compound & space group & system & method & remark & result \\
\hline
2H-PbI2 & P-3m1 & Ga substituting for Pb, under -0.75% of biaxial strain in the (0001) plane, 1 in 9 & PBE+D3(BJ) & - & net spin moment of the cell 0.991 μB; largest spin moment on one atom 0.288 μB \\
(001)-oriented ordered Sn$_{0.5}$Ge$_{0.5}$O$_{2}$ surface & P2$_{1}$/c, no. 14 & 10.2 Å film & LDA & - & ionization energy 7.4 eV \\
beta-silicon carbide & - & point defect N$_\text{C}$, 1 in 27 & mBJ & doubtful & net spin moment of the cell 0.002 μB; largest spin moment on one atom 0.000 μB \\
zinc-blende GaAs & F-43m & neutral Ga vacancy, 32-atom cell & PBE & - & mean outward shift of the defect site's first shell of neighbours -0.207 Å; largest shift of a host atom 0.207 Å \\